Simulation summary

Calculations on Ga$_{3}$Nb (I4/mmm) (r2SCAN lattice parameters and atomic positions) with HSE06 yield a ballistic conductance per area (across the (001) plane) of 0.111 ×10¹⁵ S/m², a ballistic conductance per area (across the (100) plane) of 0.112 ×10¹⁵ S/m², a ballistic conductance per area (across the (110) plane) of 0.111 ×10¹⁵ S/m², a ballistic conductance per area (across the (101) plane) of 0.117 ×10¹⁵ S/m² and a ballistic conductance per area (across the (111) plane) of 0.114 ×10¹⁵ S/m². Calculations on the reaction N-H* + Ru(cymene)(chd) → N-Ru(cymene)(chd·H)* (Ru(cymene)(chd) = (1,3-cyclohexadiene)(p-cymene)ruthenium) at a full inhibitor layer of acetic acid (bound by AcOH + NH2* → C2H3O2* + NH3; 4.3 per nm²) on non-crystalline Si$_{3}$N$_{4}$ with 4.3 surface NH$_{2}$ and 4.3 surface NH per square nanometer (10 Pa gas pressure, 1.16 nm² cell) with transition-state theory on HSE06-D3(BJ)//r2SCAN+rVV10 (remark: not checked against measurements; a spectator ligand has slipped on or left its metal; its edge-sharing tetrahedra may be unusually reactive; one patch of a glass that a learned potential made; the product can fall back, so it assumes a further step that takes 1 s; the slab has a lower form; with estimated vibrations) yield a log10 of the net rate per site in s⁻¹, ignoring competing reactions (150 °C) of -30.0, a log10 of the net rate per site in s⁻¹, ignoring competing reactions (250 °C) of -27.2 and a log10 of the net rate per site in s⁻¹, ignoring competing reactions (350 °C) of -25.2. With optB88-vdW//rev-vdW-DF2, we obtain for the reaction Ni(tmeda)Cl* + AlH(CH3)2Cl* → NiH(tmeda)Cl* + Al(CH3)2Cl* on Al/Ni-terminated NiAl(110) (tmeda: tetramethylethylenediamine) (remark: the same calculation in rev-vdW-DF2 missed its lab check; an earlier saddle may be higher; further bonds break past the saddle; the top lies below the separated reactants or products) an activation barrier from the separately adsorbed reactants of -0.02 eV. With transition-state theory on HSE06-D3(BJ)//r2SCAN+rVV10, we obtain for the reaction OH* + EtSH → SEt* + H2O (EtSH = ethanethiol) on methylated amorphous SiO$_{2}$ with 2.8 Si-CH$_{3}$/nm² and 1.4 OH/nm² (model of SiOCH) (10 Pa gas pressure, 1.45 nm² cell) (remark: r2SCAN+rVV10 missed its lab check on sticking probabilities; one patch of a glass that a learned potential made; the slab may have a lower form; with estimated vibrations) a log10 of the net rate per site in s⁻¹, ignoring competing reactions (150 °C) of -12.6, a log10 of the net rate per site in s⁻¹, ignoring competing reactions (250 °C) of -10.3, a log10 of the net rate per site in s⁻¹, ignoring competing reactions (350 °C) of -8.7 and a log10 of the net rate per site in s⁻¹, ignoring competing reactions (450 °C) of -7.5. Calculations on a Mo$_\text{Si}$ center in elemental silicon-I (defect charge 0, spin quantum number 1, point symmetry close to -43m (T$_{d}$)) with HSE06 yield a net spin on all the Mo atoms of 1.85 electrons and a net spin on all the Si atoms of 0.15 electrons. With r2SCAN+rVV10//rev-vdW-DF2, we obtain for the elementary step CH$_{3}$I* → CH$_{3}$* + I* on the Ni-terminated (100) surface of δ-Ni$_{2}$Si (axes b < a < c) (remark: not checked against measurements) a reaction energy (each species adsorbed separately) of -1.38 eV. With a mean-field microkinetic model on rev-vdW-DF2 (worse than guessing on published processes), we obtain for thermal ALD of Ir on Ir(111) from Ir(EtCp)(CO)2, then O2, then NH3 (doses: 10 Pa for 2 s then 100 Pa for 10 s then 100 Pa for 10 s, with 5 s purges) (remark: this model missed its lab check; the precursor already loosens a ligand as it lands; the model has no sink for the precursor's carbon, so any that stays limits growth; no growth of Ir, with solid C favoured; that may be false, as this functional puts deposition too far uphill) a net Ir growth per cycle (100 °C) of 0.00 atoms/nm². Calculations on polar orthorhombic (Pca21) ZrO2 with In on 6.25% of the cation sites and Nb on 6.25% of the cation sites (stress-free, one quasi-random Zr28In2Nb2O64 cell, uniform polarization reversal through the tetragonal structure) with PBEsol (remark: the same calculation in r2SCAN+rVV10 missed its lab check; real films switch at far lower fields) yield an intrinsic coercive field from the path's steepest slope (forward) of 9.6 MV/cm and an intrinsic coercive field from the path's steepest slope (backward) of 10.2 MV/cm. With r2SCAN+rVV10, we obtain for alpha-Al$_{2}$O$_{3}$ (0001) bearing 15.3 bridging OH per nm², with 10.2 OH per nm² replaced by Br (in-plane supercell area: 1.37 nm2) (remark: a rebuilt layer, which a real surface needn't reach; from a provisional projection) a mean Br-Al ICOHP (added Br bonded to 1 Al) of -6.37 eV and a mean Br-Al bond order ICOBI (added Br bonded to 1 Al) of 0.86. Calculations on the reaction Sc(acac)3* → Sc(acac)2* + acac* on Al/Sc-terminated Al3Sc(111) (acac: acetylacetonate) with harmonic transition-state theory on rev-vdW-DF2 (remark: this method missed its lab check on barriers; DFT didn't follow the whole path) yield a log10 of the forward rate constant in s⁻¹ (200 °C) of 7.2, a log10 of the forward rate constant in s⁻¹ (300 °C) of 8.2, a log10 of the forward rate constant in s⁻¹ (400 °C) of 8.9, a log10 of the backward rate constant in s⁻¹ (300 °C, per site at unit coverages) of 8.0 and a log10 of the reaction probability per collision from the gas (300 °C) of 0.0. With HSE06 on r2SCAN+rVV10 geometries, we obtain for Sc-doped monoclinic HfO$_{2}$ (P21/c) with Sc on 6.25% of cation sites and charge-compensating vacancies on 1.56% of O sites (in-plane cell vectors of the polar phase's (001) plane scaled by -2% biaxial strain, own orientation of lowest energy, one special quasi-random Hf$_{30}$Sc$_{2}$O$_{63}$ cell) (remark: not checked against measurements) a theoretical band gap (counting any defect levels) of 5.27 eV. Calculations on the reaction [C6H5N]H* + RuO4 → [C6H5N]ORuO2(OH)* at a full inhibitor layer of aniline (bound by aniline → C6H6N* + ½ H2; 5.4 per nm²), less one molecule per cell, on bare Cu(111) slab (1.48 nm² periodic slab model) with rev-vdW-DF2//r2SCAN+rVV10 (remark: not checked against measurements) yield a transition-state energy (relative to the separated reactants) of 0.30 eV and a reaction energy (from the separated reactants to the adsorbed products) of -1.44 eV. Calculations on initially bare RuO$_{2}$(110) with 7.7 O per nm² removed and 2 Cl put in place of each (in-plane supercell area: 1.18 nm2) with r2SCAN+rVV10 (remark: a rebuilt layer, which a real surface needn't reach; its electronic state is in doubt) yield a number of broken back bonds in the cell of 3. With r2SCAN+rVV10, we obtain for tris(dimethylamino)silane adsorbed on a full inhibitor layer of aniline (bound by aniline → C6H6N* + ½ H2; 1.9 per nm²), less one molecule per cell, on bare Ru(0001) slab (1.57 nm² periodic slab model) a shortest distance from the molecule's H to the surface's Ru of 1.79 Å, a height of the precursor's Si above the undisturbed layer's top heavy atom of 1.2 Å and a net Bader charge of the adsorbed molecule of 0.07 e. With r2SCAN, we obtain for a Si dangling bond (backed by two N and one O) with added H near the interface of SiO2 on Si3N4 (0.7 Å deep in a-Si$_{3}$N$_{4}$, measured from interface 2) (remark: one site in one model; a lower structure may be missing; not checked against measurements) a binding energy (positive if bound) relative to a free H atom (charge 0 before and after) of 4.04 eV, a binding energy (positive if bound) relative to a free H atom (Fermi level at mid-gap of amorphous Si3N4) of 3.97 eV and a binding energy (positive if bound) relative to a free H atom (Fermi level at the CBM of amorphous Si3N4) of 2.20 eV. With PBE0-D3(BJ), we obtain for gaseous [Ag(iPr-amd)]2 (iPr-amd: N,N'-diisopropylacetamidinato) a Ag-N distance (centre to ligand) of 2.106 Å, an intrinsic atomic orbital charge on the central Ag of 0.51 e, a Bader charge on the central Ag of 0.47 e and a distance between the two central atoms of 2.661 Å. With B3LYP-D4/C-PCM, we obtain for the second intermediate in the aqueous cleavage of the Si-Ge bond of Si(OSiH3)2(GeH3)-GeH3 (a cluster model of SiGe under its native oxide) by F⁻ (3 further explicit waters, etchant at 1 mol/L, associative path; at this point: with the bond broken and a new group on the center) a Si-Ge distance (bond to the leaving group) of 4.076 Å, a Si-F distance (new bond) of 1.627 Å and an angle between the new bond and the bond to the leaving group of 167 degrees. With r2SCAN+rVV10, we obtain for a gain peak (mostly the bend of CH bonded to two C; the 3rd highest in wavenumber of 3 such) in the infrared difference spectrum (after less before, reacting groups only, field normal to the surface, 20 cm-1 line width) of the step OH* + aniline → NHPh* + H2O on hydroxylated m-HfO$_{2}$(-111) surface (OH coverage: 2.3 nm⁻² terminal, 2.3 nm⁻² bridging) (slab model with a cell area of 1.3 nm²) (remark: not checked against measurements; the product may have lower forms) an infrared intensity gained (per cell, as that of one line of the same height) of 5.6 km/mol. With r2SCAN, we obtain for an In atom (neighbours O at 2.08, 2.09, 2.13, 2.24, 2.38 and 2.64 Å; nearest metal Zn at 2.85 Å; 5.76 Å from the defect) at an O vacancy holding one H (charge 0; as H on metal; the missing O was bonded to 1 In, 1 Ga and 1 Zn; nearest metals Ga at 1.9 Å, Zn at 2.3 Å, In at 2.3 Å, Zn at 2.7 Å and In at 3.2 Å) in low-density amorphous structure of InGaZnO$_{4}$ at 5.24 grams per cubic centimetre (remark: not checked against measurements; a learned potential made the glass; it may ionize in a larger cell; this method's Ga and In couplings were 30 to 70% too small in two measured radicals; the isotropic part lacks core polarization; this form is never the stable one in HSE06) an isotropic ¹¹⁵In hyperfine coupling of 72.1 MHz, a principal ¹¹⁵In hyperfine value (smallest in size) of 71.4 MHz, a principal ¹¹⁵In hyperfine value (middle in size) of 71.6 MHz and a principal ¹¹⁵In hyperfine value (largest in size) of 73.2 MHz. With r2SCAN on r2SCAN+rVV10 geometries, we obtain for an S atom (in C4H4S; bonded to C, and to 2 Rh of the surface) of reacted thiophene (rearranged) on Rh(111) (clean surface) (coverage = 1.01/nm2) (remark: other products may be lower) a Bader charge of S (ground state) of -0.05 e, a Bader charge of S (with the core hole, counting its charge) of -0.19 e and an adsorbate's gain of Bader electrons with the core hole (which overstates the charge transfer) of 0.97. With PBE0-D3(BJ)/SMD//B3LYP-D4, we obtain for the aqueous cleavage of the Si-Br bond of Si(SiH3)3-Br (a cluster model of silicon after a halogen's etch) by HO2⁻ (keeping its O-O bond) (1 M etchant, 3 more waters treated explicitly, associative channel) (remark: this method missed its lab check; the change with temperature is unreliable; rough, as its top isn't a saddle) a log10 of the Eyring rate per bond in s⁻¹ (80 °C, 1 mol/L of etchant) of 6.2. Calculations on the gas-phase dissociation HfCpBr2⁺ → HfCpBr⁺ + Br with ωB97M-V//ωB97X-D3(BJ) (remark: not checked against measurements) yield a dissociation energy at 0 K of 4.29 eV. Calculations on an O$_\text{i}$ center in wurtzite aluminium nitride (charge 0, Cs symmetry, local vibrational mode: the only one) with r2SCAN yield an isotope shift of the harmonic wavenumber (¹⁸O in place of ¹⁶O at the defect's O) of -35.1 cm-1 and an isotope shift of the harmonic wavenumber (¹⁵N in place of ¹⁴N at an N 1.47 Å from the defect's O) of -11.1 cm-1. With r2SCAN + a Boltzmann size-effect model, we obtain for FeB-type titanium monosilicide (Pnma) (J ⟂ [010] within the (001) surface plane, single crystal, Fuchs-Sondheimer-type diffuse surfaces with p = 0) (remark: not checked against measurements; its bulk resistivity comes from a calculation that missed its lab check) a thin-film resistivity at 295 K (5 nm thick) of 44.8 μΩ cm, a thin-film resistivity at 295 K (10 nm thick) of 33.8 μΩ cm and a thin-film resistivity at 295 K (20 nm thick) of 27.5 μΩ cm. Calculations on Si vacancy in HfSi2 (Cmcm) (site of multiplicity 4 and symmetry m2m, lowest such form found) with RPBE + dilute-defect thermodynamics with r2SCAN vibrations (remark: the same calculation in r2SCAN missed its lab check on diffusion in compounds) yield a log10 of the equilibrium concentration per lattice site at 400 °C (stoichiometric crystal) of -4.7, a log10 of the equilibrium concentration per lattice site at 400 °C (0.2 at.% excess Hf) of -2.2 and a log10 of the equilibrium concentration per lattice site at 400 °C (0.2 at.% excess Si) of -6.0. Calculations on [WO$_{2}$(C$_{6}$H$_{5}$O$_{3}$)(OH)(H$_{2}$O)] dissolved in water (octahedral, singlet, ligand bound by 1 carbonyl O and 1 phenolic O; ligand, in any protonation state: maltolate) with B3LYP-D4/C-PCM with 12 explicit outer waters yield a number of hydrogen bonds accepted from the outer waters of 5. Calculations on interstitial H near the interface of pseudomorphic Si0.5Ge0.5 on Si(001) (1.4 Å into the Si0.5Ge0.5 from interface 1, bonded to 1 Ge + 1 Si at charge +1, bonded to 1 Si at charge -1) with HSE06 (remark: one site in one model; this method missed its lab check) yield an isotropic Ge-73 hyperfine coupling of the atom with the most spin (charge state 0) of -36.6 MHz. With RPBE//r2SCAN+rVV10, we obtain for methoxytrimethylsilane adsorbed on bare W(110) slab (1.13 nm² periodic slab model) (remark: not checked against measurements) a molecular adsorption energy (negative if bound) of 0.43 eV. With harmonic transition-state theory on r2SCAN+rVV10//rev-vdW-DF2, we obtain for the reaction Mo(PF2)2(PF3)3* → Mo(PF2)2(PF3)2* + PF3* on Mo(110) (remark: the same calculation in rev-vdW-DF2 missed its lab check on barriers; a bond is so stretched that an adsorbate may be little more than its pieces; the barrier may be too low, as DFT didn't follow the whole path) a log10 of the forward rate constant in s⁻¹ (200 °C) of 9.3, a log10 of the forward rate constant in s⁻¹ (300 °C) of 9.9 and a log10 of the forward rate constant in s⁻¹ (400 °C) of 10.3. With rev-vdW-DF2 on r2SCAN+rVV10 geometries, we obtain for one Au atom on free-standing monolayer 1H-WSe2 with one W vacancy (remark: the same calculation in r2SCAN+rVV10 missed its lab check) a binding energy (at its deepest site, against the free atom, positive if bound) of 3.22 eV, an energy relative to the free atom (at the transition state for passing through) of -3.17 eV, an energy relative to an adatom on the pristine sheet (at its deepest site) of -2.36 eV and an energy relative to an adatom on the pristine sheet (at the transition state for passing through) of -2.30 eV. Calculations on the dissociation of Al(N(CH$_{3}$)$_{2}$)2Cl* into Al(N(CH$_{3}$)$_{2}$)2* and Cl* on Al/Ir-terminated IrAl(110) with r2SCAN+rVV10//rev-vdW-DF2 (remark: this method puts whole depositions too far uphill) yield a reaction energy (each species adsorbed separately) of 0.20 eV. With r2SCAN+rVV10, we obtain for ZnO (wurtzite), Ca content 8.33% of cation sites (zero stress, one Zn$_{44}$Ca$_{4}$O$_{48}$ SQS supercell, coherent switching path through the planar layered-hexagonal structure) (remark: this method missed its lab check; real films switch at far lower fields) an intrinsic coercive field from the path's steepest slope (forward) of 15.2 MV/cm and an intrinsic coercive field from the path's steepest slope (backward) of 15.3 MV/cm.